[LAK on r²SCAN geometries] amorphous oxide of In and Zn in the atomic ratio 1:5, O atom (bonded to 4 Zn; 2.79 Å from the defect) at interstitial H (charge -1; as H on metal; nearest metals Zn at 1.7 Å, Zn at 1.8 Å, Zn at 2.2 Å, Zn at 2.7 Å and Zn at 2.7 Å) (remark: such values missed their lab check; a learned potential made the glass; usually not the lowest form at this charge): NQCC C_Q for ¹⁷O = 1.37 MHz
[LAK on r²SCAN geometries] non-crystalline InGaZnO₄, O atom (bonded to 1 In, 1 Ga and 1 Zn; 2.84 Å from the defect) at an O vacancy with one H 3.5 Å away (charge -1; as H on metal; the missing O was bonded to 3 In and 1 Zn; the metals nearest to the vacant site are Zn at 1.5 Å, Zn at 1.7 Å, Zn at 1.8 Å, Zn at 2.4 Å and Zn at 3.2 Å) (remark: such values missed their lab check; a learned potential made the glass; metals trap two of the electrons, and in HSE06 such forms are almost never as stable as charge +1; includes a lasting rearrangement of the glass): NQCC C_Q for ¹⁷O = -3.56 MHz
[LAK on r²SCAN geometries] amorphous oxide of In and Zn in the atomic ratio 1:2, O atom (bonded to 2 In and 2 Zn at 1.98 to 2.15 Å), defect-free, quenched sample 6 (remark: such values missed their lab check; a learned potential made the glass; the sign means little, as η is near 1): NQCC C_Q for ¹⁷O = 1.75 MHz
[HSE06 on r²SCAN geometries] non-crystalline Ga₂O₃, O atom (bonded to 3 Ga; 3.68 Å from the defect) at an O vacancy (charge +2; the missing O was bonded to 3 Ga; nearest metals Ga at 1.6 Å, Ga at 2.1 Å, Ga at 2.2 Å, Ga at 3.1 Å and Ga at 3.3 Å) (remark: such values missed their lab check; a learned potential made the glass; includes a lasting rearrangement of the glass): NQCC C_Q for ¹⁷O = 6.39 MHz
[HSE06 on r²SCAN geometries] amorphous Ga-Zn oxide (Ga:Zn = 5:1), O atom (bonded to 3 Ga; 3.80 Å from the defect) at an O vacancy (charge 0; the missing O was bonded to 3 Ga; nearest metals Ga at 1.6 Å, Ga at 1.7 Å, Ga at 2.1 Å, Zn at 2.8 Å and Ga at 3.0 Å) (remark: such values missed their lab check; a learned potential made the glass): NQCC C_Q for ¹⁷O = 5.36 MHz
[HSE06 on r²SCAN geometries] amorphous oxide of Ga and Zn in the atomic ratio 1:5, O atom (bonded to 4 Zn; 3.26 Å from the defect) at an O vacancy holding one H (charge +1; as H on metal; the missing O was bonded to 5 Zn; nearest metals Zn at 1.9 Å, Zn at 2.3 Å, Zn at 2.3 Å, Zn at 2.4 Å and Zn at 2.7 Å) (remark: such values missed their lab check; a learned potential made the glass): NQCC C_Q for ¹⁷O = 3.64 MHz
[r²SCAN] amorphous oxide of Ga and Zn in the atomic ratio 2:1, O atom (bonded to 2 Ga and 1 Zn; 3.41 Å from the defect) at interstitial H (charge -1; as a hydroxyl; nearest metals Zn at 2.3 Å, Ga at 2.5 Å, Ga at 3.1 Å, Zn at 3.4 Å and Ga at 3.4 Å) (remark: such values missed their lab check; a learned potential made the glass; metals trap two of the electrons): NQCC C_Q for ¹⁷O = 4.30 MHz, EFG asymmetry parameter η = 0.20
[HSE06 on r²SCAN geometries] amorphous multicomponent oxide with In, Ga and Zn cations in a mole ratio of 1:4:1, O atom (bonded to 1 In, 1 Ga and 2 Zn; 3.07 Å from the defect) at interstitial H (charge -1; as H on metal; nearest metals In at 1.7 Å, Ga at 2.6 Å, In at 2.7 Å, Ga at 2.8 Å and Zn at 2.8 Å) (remark: such values missed their lab check; a learned potential made the glass; usually not the lowest form at this charge): NQCC C_Q for ¹⁷O = 3.53 MHz
[r²SCAN] amorphous oxide of Ga and Zn in the atomic ratio 1:1, O atom (bonded to 2 Ga and 2 Zn; 3.50 Å from the defect) at interstitial H (charge -1; as a hydroxyl; nearest metals Zn at 2.3 Å, Zn at 2.5 Å, Zn at 2.6 Å, Zn at 2.6 Å and Ga at 2.8 Å) (remark: such values missed their lab check; a learned potential made the glass; metals trap two of the electrons): NQCC C_Q for ¹⁷O = 3.44 MHz, EFG asymmetry parameter η = 0.50
[r²SCAN] amorphous oxide of In and Zn in the atomic ratio 2:1, O atom (bonded to 1 In and 3 Zn; 2.95 Å from the defect) at interstitial H (charge +1; as a hydroxyl; nearest metals Zn at 2.4 Å, In at 2.6 Å, In at 2.7 Å, In at 2.7 Å and Zn at 3.0 Å) (remark: such values missed their lab check; a learned potential made the glass; includes a lasting rearrangement of the glass): NQCC C_Q for ¹⁷O = -2.20 MHz, EFG asymmetry parameter η = 0.47
[HSE06 on r²SCAN geometries] amorphous oxide of In and Ga in the atomic ratio 2:1, O atom (bonded to 3 In and 1 Ga; 3.81 Å from the defect) at interstitial H (charge -1; as a hydroxyl; nearest metals In at 2.5 Å, Ga at 2.7 Å, In at 2.8 Å, In at 2.8 Å and Ga at 2.9 Å) (remark: such values missed their lab check; a learned potential made the glass; it may ionize in a larger cell; metals trap two of the electrons, and in HSE06 such forms are almost never as stable as charge +1; includes a lasting rearrangement of the glass): NQCC C_Q for ¹⁷O = 2.15 MHz
[LAK on r²SCAN geometries] amorphous oxide of In and Ga in the atomic ratio 1:1, O atom (bonded to 2 In and 1 Ga; 3.14 Å from the defect) at an O vacancy with one H 3.7 Å away (charge -1; as H on metal; the missing O was bonded to 1 In and 2 Ga; the metals nearest to the vacant site are In at 1.5 Å, In at 2.0 Å, In at 2.4 Å, In at 3.3 Å and Ga at 3.3 Å) (remark: such values missed their lab check; a learned potential made the glass; it may ionize in a larger cell; metals trap two of the electrons, and in HSE06 such forms are almost never as stable as charge +1): NQCC C_Q for ¹⁷O = 4.83 MHz
[LAK on r²SCAN geometries] amorphous oxide of In and Ga in the atomic ratio 1:2, O atom (bonded to 2 In and 2 Ga at 1.92 to 2.27 Å), defect-free, quenched sample 5 (remark: such values missed their lab check; a learned potential made the glass; the sign means little, as η is near 1): NQCC C_Q for ¹⁷O = 1.10 MHz
[HSE06 on r²SCAN geometries] amorphous oxide of In and Zn in the atomic ratio 5:1, O atom (bonded to 3 In; 3.73 Å from the defect) at interstitial H (charge -1; as a hydroxyl; nearest metals In at 2.5 Å, In at 2.6 Å, In at 2.6 Å, In at 2.8 Å and In at 2.9 Å) (remark: such values missed their lab check; a learned potential made the glass; it may ionize in a larger cell; metals trap two of the electrons, and in HSE06 such forms are almost never as stable as charge +1): NQCC C_Q for ¹⁷O = 4.56 MHz
[HSE06 on r²SCAN geometries] amorphous In-Zn oxide (In:Zn = 1:1), O atom (bonded to 4 In; 2.54 Å from the defect) at an O vacancy with one H 2.0 Å away (charge -1; as H on metal; the missing O was bonded to 3 In and 1 Zn; the metals nearest to the vacant site are Zn at 1.5 Å, In at 2.0 Å, In at 2.3 Å, In at 2.8 Å and In at 3.0 Å) (remark: such values missed their lab check; a learned potential made the glass; it may ionize in a larger cell; metals trap two of the electrons, and in HSE06 such forms are almost never as stable as charge +1; the sign means little, as η is near 1): NQCC C_Q for ¹⁷O = -2.28 MHz
[LAK on r²SCAN geometries] amorphous multicomponent oxide with In, Ga and Zn cations in a mole ratio of 4:1:1, O atom (bonded to 2 In and 1 Zn; 3.60 Å from the defect) at interstitial H (charge -1; as H on metal; nearest metals Zn at 1.6 Å, In at 1.9 Å, Ga at 2.8 Å, In at 2.9 Å and Ga at 3.0 Å) (remark: such values missed their lab check; a learned potential made the glass; usually not the lowest form at this charge; includes a lasting rearrangement of the glass): NQCC C_Q for ¹⁷O = 5.25 MHz
[LAK on r²SCAN geometries] amorphous multicomponent oxide with In, Ga and Zn cations in a mole ratio of 1:3:6, O atom (bonded to 1 Ga and 3 Zn; 2.76 Å from the defect) at an O vacancy holding two H (charge 0; as two H on metals; the missing O was bonded to 1 Ga and 3 Zn; nearest metals Ga at 1.6 Å, Zn at 2.1 Å, Zn at 2.2 Å, Zn at 2.7 Å and Zn at 3.4 Å) (remark: such values missed their lab check; a learned potential made the glass): NQCC C_Q for ¹⁷O = 2.53 MHz
[LAK on r²SCAN geometries] amorphous multicomponent oxide with In, Ga and Zn cations in a mole ratio of 1:3:2, O atom (bonded to 2 In and 2 Ga at 1.86 to 2.38 Å), defect-free, quenched sample 8 (remark: such values missed their lab check; a learned potential made the glass): NQCC C_Q for ¹⁷O = 3.54 MHz
[HSE06 on r²SCAN geometries] amorphous multicomponent oxide with In, Ga and Zn cations in a mole ratio of 2:3:1, O atom (bonded to 1 In and 2 Ga; 3.96 Å from the defect) at an O vacancy holding one H (charge -1; as H on metal; the missing O was bonded to 2 In and 2 Ga; nearest metals In at 1.6 Å, In at 2.1 Å, Ga at 2.2 Å, Ga at 2.3 Å and Zn at 3.4 Å) (remark: such values missed their lab check; a learned potential made the glass; metals trap two of the electrons, and in HSE06 such forms are almost never as stable as charge +1): NQCC C_Q for ¹⁷O = 5.08 MHz
[HSE06 on r²SCAN geometries] amorphous oxide of In and Ga in the atomic ratio 1:5, O atom (bonded to 3 Ga; 3.23 Å from the defect) at an O vacancy (charge +2; the missing O was bonded to 1 In and 2 Ga; nearest metals Ga at 1.9 Å, In at 2.2 Å, Ga at 2.3 Å, Ga at 3.2 Å and Ga at 3.3 Å) (remark: such values missed their lab check; a learned potential made the glass): NQCC C_Q for ¹⁷O = 4.80 MHz
[LAK on r²SCAN geometries] amorphous In-Ga-Zn oxide (In:Ga:Zn = 2:1:3), O atom (bonded to 3 In and 1 Ga at 1.88 to 2.37 Å), defect-free, quenched sample 4 (remark: such values missed their lab check; a learned potential made the glass; the sign means little, as η is near 1): NQCC C_Q for ¹⁷O = 2.04 MHz
[LAK on r²SCAN geometries] non-crystalline In₂O₃, O atom (bonded to 3 In; 2.04 Å from the defect) at an O vacancy (charge +2; the missing O was bonded to 3 In; nearest metals In at 2.2 Å, In at 2.3 Å, In at 2.4 Å, In at 3.1 Å and In at 3.2 Å) (remark: such values missed their lab check; a learned potential made the glass; the sign means little, as η is near 1): NQCC C_Q for ¹⁷O = 3.73 MHz
[r²SCAN] amorphous oxide of Ga and Zn in the atomic ratio 1:2, O atom (bonded to 1 Ga and 2 Zn; 3.33 Å from the defect) at an O vacancy (charge +2; the missing O was bonded to 3 Zn; nearest metals Zn at 2.1 Å, Zn at 2.7 Å, Zn at 2.7 Å, Ga at 3.2 Å and Zn at 3.3 Å) (remark: such values missed their lab check; a learned potential made the glass; includes a lasting rearrangement of the glass): NQCC C_Q for ¹⁷O = 5.35 MHz, EFG asymmetry parameter η = 0.70
[r²SCAN] amorphous oxide of In and Zn in the atomic ratio 1:3, O atom (bonded to 1 In and 2 Zn; 3.47 Å from the defect) at an O vacancy holding one H (charge -1; as H on metal; the missing O was bonded to 1 In and 3 Zn; nearest metals Zn at 1.5 Å, Zn at 1.9 Å, In at 2.2 Å, Zn at 2.7 Å and Zn at 2.9 Å) (remark: such values missed their lab check; a learned potential made the glass; it may ionize in a larger cell; metals trap two of the electrons, and in HSE06 such forms are almost never as stable as charge +1): NQCC C_Q for ¹⁷O = 4.36 MHz, EFG asymmetry parameter η = 0.61